HSE06 on r²SCAN geometries predicts that an H atom (neighbours Zn at 1.71 Å (which has 3 O), In at 1.91 Å (4 O); nearest O at 2.50 and 2.57 Å) at an O vacancy holding one H (charge 0; as H on metal; the missing O was bonded to 3 In and 1 Zn; nearest metals In at 2.1 Å, Zn at 2.3 Å, In at 2.5 Å, In at 2.8 Å and Ga at 3.0 Å) in amorphous form of InGaZnO$_4$ (remark: a learned potential made the glass; this form is never the stable one in HSE06) has a s-channel spin population in the atom's projector augmented-wave sphere of 0.001 electrons.